Computed values

formula & space group & system & functional & result & measured \\
\hline
PNO & Cc & - & evGW0@r2SCAN & calculated E_g (direct) 8.615 eV & - \\
CaTa2O6 (calcium metatantalate) & P4/mmm & with the lattice vectors of SrTa2O6 & GAM & calculated E_g (direct) 2.768 eV & - \\
Mg3ZnS2Se2 & R3m & - & LDA & calculated E_g (direct) 2.048 eV & - \\
SrGaScS4 & P4/nbm & - & r2SCAN0 & calculated E_g (direct) 4.754 eV & - \\
GeSi11 & P-4m2 & - & TASK & calculated E_g (direct) 1.049 eV & - \\
rock-salt zinc monoxide & - & -1% strain applied along the [111] axis & HSE & calculated E_g (direct) 3.934 eV & unstrained ZnO (P63mc): band gap = 3.2 eV (300 K) \\
MgInBr2Cl & P4/mmm & +1% strain applied along the [110] axis & HSE & calculated E_g (direct) 3.553 eV; ΔE vs. the undeformed cell 0.322 meV atom⁻¹; uniaxial stress σ (positive in tension) 0.366 GPa & - \\
Mg2CdZn2Te5 & R3m & - & LDA & calculated E_g (direct) 0.992 eV & - \\
wurtzite magnesium telluride & - & -3% strain applied along the [11-20] axis & LDA & calculated E_g (direct) 2.325 eV & unstrained MgTe (β, wurtzite, P63mc): band gap = 3.49 eV (direct) \\
Sr4N2HBr & R-3m & - & HSE & calculated E_g (direct) 2.895 eV & - \\
ScBiSbInO6 & R3 & at 2 GPa & HSE & calculated E_g (direct) 4.329 eV & - \\
CuCd2GaTe4 & I-42m & - & HSE & calculated E_g (direct) 1.278 eV & - \\